{"compound": "third transition state in the aqueous cleavage of the Si-N bond of Si(NHSiH3)2F-NHSiH3 (a cluster model of silicon nitride) by water (helped by NH4⁺)", "system": "3 further explicit waters, etchant at 1 mol/L, associative path; at this point: 2 H transfers", "method": "B3LYP-D4/C-PCM", "distance between the central Si and the leaving N [Å]": 1.722, "unsigned wavenumber of the imaginary mode [1/cm]": 753}